Compound & Space group & System & Method & Remark & Result \\
\hline
initially bare rutile SnO2(110) surface at HBr coverage of 4.7 nm⁻² & - & removal of one surface atom as SnBr4(g), 1.29 nm² cell & rev-vdW-DF2//r²SCAN+rVV10 & not checked against measurements; an upper bound; sensitive to the slab's thickness & removal energy (at the easiest site found, with any ligands taken from the surface) 4.59 eV \\
third transition state in the aqueous cleavage of the Si-H bond of Si(OSiH3)3-H (a cluster model of silicon's native oxide) by OH⁻ & - & 3 further explicit waters, etchant at 1 mol/L, associative path; at this point: H transfer & ωB97M-V/SMD//B3LYP-D4 & - & intrinsic atomic orbital charge on the central Si 1.91 e; intrinsic atomic orbital charge on the leaving H -0.45 e \\
the reaction Ti(CH3)2Cp2(g) + 6 SiH2I2(g) → TiSi2(s) + 6 C2H4(g) + 4 SiI2(g) + 4 HI(g) & - & - & r²SCAN+rVV10//rev-vdW-DF2 & this method missed its lab check, putting depositions too far uphill & electronic reaction energy 10.08 eV; reaction free energy with each gas at 1 bar (200 °C) 4.96 eV; reaction free energy with each gas at 1 bar (300 °C) 3.89 eV; reaction free energy with each gas at 1 bar (400 °C) 2.84 eV \\
gaseous TeH(vinyl) & - & name: hydrido(vinyl)tellurium & binary-encounter-Bethe (BEB) theory on G0W0 levels//ωB97X-D3(BJ) & not checked against measurements & total electron-impact ionization cross section at 70 eV 11.2 Å²; total electron-impact ionization cross section at 100 eV 10.4 Å²; total electron-impact ionization cross section at 200 eV 7.75 Å²; total electron-impact ionization cross section at 500 eV 4.33 Å²; total electron-impact ionization cross section at 1000 eV 2.58 Å² \\
substitutional F at the O site in amorphous InGaZnO4 quenched at 3 K/ps & - & at an O site originally bonded to Ga at 1.84 Å, In at 2.06 Å, In at 2.12 Å & HSE06 (relaxed in HSE06) & a learned potential made the glass; not checked against measurements; one site in one model & Fermi level, counted upwards from the conduction band minimum, at which the ion takes two electrons and parts into a neutral O vacancy and a distant ion (charge +1) 0.62 eV \\
surface-chlorinated monoclinic HfO2(-111) (Cl coverage: 9.2 atoms/nm²) & - & reaction Hf* + 4 Cl* + 4 Htfac(g) → Hf vacancy + Hf(tfac)4(g) + 4 HCl(g) (tfac = trifluoroacetylacetonate) at a top Hf atom (originally bonded to 4 O and 3 Cl), 1.31 nm² cell & HSE06-D3(BJ)//r²SCAN+rVV10 & r2SCAN+rVV10 missed its lab check on which materials etch; includes the strain of a crowded layer; may include a rearrangement of the surface & overall reaction energy per atom removed 1.17 eV \\
In_5 on ML 1T-HfS2 & - & lowest heaped or upright form & r²SCAN+rVV10 & - & shortest In-In distance within the cluster 3.03 Å; shortest distance to a surface S atom 2.73 Å; net Bader charge on the cluster 2.15 e; net Hirshfeld spin moment on the cluster 0.0 μB; adhesion energy against the free cluster frozen in this shape (positive if bound) 3.98 eV \\
HfZrO4 & Pc & Si on Hf's site next to a vacancy of O, on the O site with 2 Hf + 1 Zr neighbours at a mean 2.11 Å, net spin 0 μB at charge +2 and 1 μB at charge +1 & DD-r²SCAN & one charge is never the lowest (negative U); such values missed their lab check & vertical emission energy if radiative (electron capture at charge +2) 0.56 eV; vertical photoionization energy (electron release from charge +1) 3.09 eV \\
reactant complex of the gas-phase oxidative addition Rh(MeCp) + CH3CH2I → Rh(C2H5)(MeCp)I & - & triplet & ωB97M-V//ωB97X-D3(BJ) & not checked against measurements & enthalpy at 298 K relative to the separated reactants -88.5 kJ/mol \\
Ni(cyclo[CCHCHCHCH])(CH2CHCH2)* dissociation on Al-terminated Ni2Al3(10-11) (forming Ni(CH2CHCH2)* + cyclo[CCHCHCHCH]*) & - & - & optB88-vdW//rev-vdW-DF2 & the same calculation in rev-vdW-DF2 missed its lab check; an adsorbate's ring lies on the surface, and has nearly left its metal & activation barrier from the adsorbed reactant 0.34 eV \\
Ti(N(CH3)2)2Cl2 adsorbed on Al-terminated Al3Ti(110) precovered with 17.9 Ti per nm² & - & 1.4 nm² cell & rev-vdW-DF2 & the surface itself rearranges; the program warned about an electronic state; the layer rearranges into a lower form than its reference; it may split as it lands & longest C-N bond length within the adsorbate 1.48 Å; longest Ti-Cl bond length within the adsorbate 2.58 Å \\
Ti at the Σ3 (111)[1-10] symmetric tilt grain boundary in bcc Mo & - & substituting for Mo 3.8 Å from the boundary plane, one solute atom per 0.69 nm² & DFT (r2SCAN) & this method missed its lab check & segregation energy from a substitutional site in bulk Mo (negative if bound) 0.18 eV \\